Crystal, Case, Theory, Remark, Result
bare Co(0001) versus amorphous SiO2 with 4.1 OH per nm², "initial uptake of dicobalt hexacarbonyl tert-butylacetylene with no inhibitor, precursor at 10 Pa", transition-state theory on r2SCAN+rVV10 (no better than guessing on published processes), "this method missed its lab check on sticking probabilities; first steps on ideal surfaces, not a film's selectivity; one patch of a glass that a learned potential made; the slab has a lower form; this approach missed its lab check on selectivity; uptake on Co(0001) may be too high; uptake on SiO2 is rough", log10 of the relative uptake rate on Co(0001) versus SiO₂ at 250 °C 11.8; log10 of the relative uptake rate on Co(0001) versus SiO₂ at 350 °C 10.6
amorphous TiO2 with 4.1 OH per nm², "reaction Mo(C6H6)2 → Mo(C6H6)* + C6H6, 1.46 nm² cell", HSE06-D3(BJ)//r2SCAN+rVV10, not checked against measurements; its electronic state is in doubt; one patch of a glass that a learned potential made, energy cost of desorbing the volatile by-product 0.73 eV
amorphous SiO₂ film surface with an areal OH density of 4.1/nm², "reaction O-H* + Ru(EtCp)2 → O-Ru(EtCp)* + EtCpH (Ru(EtCp)2 = bis(ethylcyclopentadienyl)ruthenium) at a full inhibitor layer of hexamethyldisilazane (bound by SiMe3(NHSiMe3) + H* → SiC3H9* + SiC3H11N; 2.8 per nm²), less one molecule per cell,, 10 Pa gas pressure, 1.45 nm² cell", transition-state theory on ωB97M-V//r2SCAN+rVV10, not checked against measurements; one patch of a glass that a learned potential made; the slab has a lower form; with estimated vibrations, log10 of the rate coefficient for desorption of the gaseous product in s⁻¹ at 250 °C 10.5
"amorphous WO3 with 4.1 OH per nm² (a model of tungsten's native oxide), carrying the product of Mo(C6H6)2 → Mo(C6H6)* + C6H6", "reaction Mo(C6H6)* + H2 → Mo(H2)* + C6H6, supercell area of 1.46 nm²", HSE06-D3(BJ)//r2SCAN+rVV10, not checked against measurements; a lower path may exist; one patch of a glass that a learned potential made; the precursor's own reaction is doubtful; the products lie above the transition state; the reference surface relaxed to a lower form, ΔE‡ relative to the separated reactants 0.68 eV
clean iridium (111) surface, "reaction Hf(NMe2)4 → C8H23HfN4* + H* (by C-H scission; Hf(NMe2)4 = tetrakis(dimethylamido)hafnium) at a full inhibitor layer of aniline (bound by aniline → aniline*; 1.3 per nm²), supercell area of 1.59 nm²", optB88-vdW//r2SCAN+rVV10, not checked against measurements, "final-state energy with products adsorbed, relative to reactants at infinite separation -1.40 eV"
bare Ru(0001), "tetrakis(dimethylamido)hafnium adsorbed on a full inhibitor layer of diethyl disulfide (bound by Et2S2 → 2 C2H5S*; 2.5 per nm²), less one molecule per cell,, 1.57 nm² cell", transition-state theory on r2SCAN+rVV10, not checked against measurements; with estimated vibrations, "E_a(molecular desorption, 250 °C) in the Arrhenius rate law 1.51 eV; lg(A/s⁻¹) for desorption of the undissociated molecule, T = 250 °C 23.6; log10(k_des/s⁻¹) for molecular desorption at 150 °C 5.6; log10(k_des/s⁻¹) for molecular desorption at 250 °C 9.0; log10(k_des/s⁻¹) for molecular desorption at 350 °C 11.3"
"pristine cubic TaN(100), distorted", "reaction Hf(OiPr)4 → C12H27HfO4* + H* (by C-H scission, on the surface's metal atoms; Hf(OiPr)4 = tetraisopropoxohafnium), 10 Pa gas pressure, 1.54 nm² cell", transition-state theory on rev-vdW-DF2//r2SCAN+rVV10, this method missed its lab check on sticking probabilities; a structure isn't fully relaxed; its electronic state is in doubt; the ideal slab's distortion is peculiar to this cell, "activation energy for reaction out of the adsorbed state from the Arrhenius equation at 250 °C 0.98 eV; log k (base 10, k in s⁻¹) for the surface reaction from the adsorbed state at 250 °C 3.1; log10 of the reverse rate constant in s⁻¹ at 250 °C -2.5; log10 of the reaction probability per surface collision at 250 °C 0.0"
bare W(110), "(cyclopentadienyl)tris(dimethylamido)hafnium adsorbed on a full inhibitor layer of butanethiol (bound by BuSH → C4H9S* + ½ H2; 6.1 per nm²), 1.48 nm² cell, gas at 10 Pa", transition-state theory on r2SCAN+rVV10, not checked against measurements; with estimated vibrations, "log10 of the equilibrium fractional coverage of the molecular (non-dissociated) precursor state at 250 °C, ignoring its reactions -11.0"
amorphous HfO₂ film surface with an areal OH density of 6.7/nm², "reaction [C8H17S]* + HfCp(NMe2)3 → NMe2* + [C8H17S]Hf(C5H5)(NMe2)2 (HfCp(NMe2)3 = (cyclopentadienyl)tris(dimethylamido)hafnium) at a full inhibitor layer of 1-octanethiol (bound by OctSH + OH* → C8H17S* + H2O; 4.2 per nm²), 10 Pa gas pressure, 1.19 nm² cell", transition-state theory on rev-vdW-DF2//r2SCAN+rVV10, "not checked against measurements; from a constrained structure, not a true saddle; one patch of a glass that a learned potential made; with estimated vibrations", "activation energy for reaction out of the adsorbed state from the Arrhenius equation at 250 °C 4.55 eV; log k (base 10, k in s⁻¹) for the surface reaction from the adsorbed state at 250 °C -35.7; log10 of the reaction probability per surface collision at 250 °C -49.8"
wurtzite CoO(0001) with 5.7 bridging OH per nm² (a model of native cobalt oxide), "reaction C4H9S* + H2O → BuSH + OH* at a full inhibitor layer of butanethiol (bound by BuSH + OH* → C4H9S* + H2O; 5.7 per nm²), 10 Pa gas pressure, 1.40 nm² cell", transition-state theory on optB88-vdW//r2SCAN+rVV10, "r2SCAN+rVV10 missed its lab check on layers' densities and losses; may be too slow, as its settled product isn't used; this method nearly closes the oxide's gap", log10 of the reverse rate constant in s⁻¹ at 250 °C 11.2; Arrhenius-form activation energy for release of the gaseous product from the surface at 250 °C 1.30 eV; log10 of the rate coefficient for desorption of the gaseous product in s⁻¹ at 250 °C 6.2; log10 of the reaction probability per surface collision at 250 °C -11.8
"hydroxylated hexagonal La2O3(0001), with 10.0 OH per nm²", "reaction MoCl5 → MoCl4* + Cl* at a full inhibitor layer of butanethiol (bound by BuSH + OH* → C4H9S* + H2O; 5.8 per nm²), 1.20 nm² cell, gas at 10 Pa", transition-state theory on r2SCAN+rVV10, "not checked against measurements; a structure isn't fully relaxed; a surface atom is drawn up, over an unknown barrier; from a constrained structure, not a true saddle; the final products' energy is unknown; the slab has a lower form; the surface has many forms, and lower ones may exist; with estimated vibrations", "log10 of the net rate per site in s⁻¹ at 250 °C, ignoring competing reactions -32.7; log10 of the net rate per site in s⁻¹ at 400 °C, ignoring competing reactions -25.8; log10 of the net rate per site in s⁻¹ at 550 °C, ignoring competing reactions -21.4"
"amorphous Si₂N₂O surface terminated with 1.7 NH₂, 3.4 OH and 3.4 NH groups per nm²", "reaction N-H* + Ru(EtCp)2 → N-Ru(EtCp)* + EtCpH (Ru(EtCp)2 = bis(ethylcyclopentadienyl)ruthenium) at a full inhibitor layer of (dimethylamino)trimethylsilane (bound by SiMe3(NMe2) + H* → SiC3H9* + C2H7N; 2.5 per nm²), 10 Pa gas pressure, 1.18 nm² cell", transition-state theory on optB88-vdW//r2SCAN+rVV10, "not checked against measurements; a higher saddle may lie on the way; from a constrained structure, not a true saddle; its edge-sharing tetrahedra may be unusually reactive; one patch of a glass that a learned potential made; the slab has a lower form; with estimated vibrations", "activation energy for reaction out of the adsorbed state from the Arrhenius equation at 250 °C 3.38 eV; log k (base 10, k in s⁻¹) for the surface reaction from the adsorbed state at 250 °C -19.7; log10 of the reverse rate constant in s⁻¹ at 250 °C 8.8; log10 of the reaction probability per surface collision at 250 °C -30.6"
bare Co(0001), "MoCl5 adsorbed on a full inhibitor layer of ethanol (bound by EtOH → C2H5O* + ½ H2; 5.4 per nm²), 1.47 nm² cell, gas at 10 Pa", transition-state theory on r2SCAN+rVV10, "not checked against measurements; it binds more strongly between the inhibitors; the adsorbed precursor is ionized, so this holds only at about one per cell; with estimated vibrations", "log10 of the equilibrium fractional coverage of the molecular (non-dissociated) precursor state at 400 °C, ignoring its reactions -0.1"
amorphous Si₃N₄ surface with 4.3 NH₂ nm⁻² and 4.3 NH nm⁻², "reaction N-H* + Co(iPr-amd)2 → N-Co(iPr-amd)* + HiPr-amd (Co(iPr-amd)2 = bis(N,N'-diisopropylacetamidinato)cobalt), supercell area of 2.33 nm²", r2SCAN+rVV10, not checked against measurements; its edge-sharing tetrahedra may be unusually reactive; one patch of a glass that a learned potential made; the slab has a lower form, "final-state energy with products adsorbed, relative to reactants at infinite separation -1.22 eV; reaction energy between isolated reactants and isolated products -0.15 eV; ΔE_r for non-interacting reactants going to non-interacting products, with the surface annealed -0.27 eV; energy cost of desorbing the volatile by-product 1.07 eV"
bare Cu(111), "AlCl3 adsorbed on a full inhibitor layer of aniline (bound by aniline → C6H6N* + ½ H2; 5.4 per nm²), 1.48 nm² cell", optB88-vdW//r2SCAN+rVV10, not checked against measurements, energy change on adsorption of the intact molecule (negative if bound) -0.78 eV
"ZnO(0001) (wurtzite, hydroxylated, bridging OH 5.6/nm²)", "reaction Hf(NMe2)4 → Hf(NMe2)3* + NMe2* (Hf(NMe2)4 = tetrakis(dimethylamido)hafnium) at a full inhibitor layer of (dimethylamino)trimethylsilane (bound by SiMe3(NMe2) + H* → SiC3H9* + C2H7N; 2.8 per nm²), less one molecule per cell,, supercell area of 1.44 nm²", optB88-vdW//r2SCAN+rVV10, "not checked against measurements; a surface atom is drawn up, over an unknown barrier; other bonds change too; the polar slab has an unscreened field", "final-state energy with products adsorbed, relative to reactants at infinite separation -2.00 eV"